Computed values

Calculations on Ge(111), with one H on each top Ge atom, after adsorbing 2.4 O per nm² (1.25 nm² cell) with r²SCAN+rVV10 (remark: from a provisional projection) yield a mean O-Ge ICOHP (added O bonded to 1 Ge and 1 H) of -6.93 eV, a mean O-Ge bond order ICOBI (added O bonded to 1 Ge and 1 H) of 0.80, a mean O-H ICOHP (added O bonded to 1 Ge and 1 H) of -9.13 eV and a mean O-H bond order ICOBI (added O bonded to 1 Ge and 1 H) of 0.81.